Computed values

- InGeTe₃ (R3̄, #148): r²SCAN+D3(BJ) volume 31.9 Å³ per atom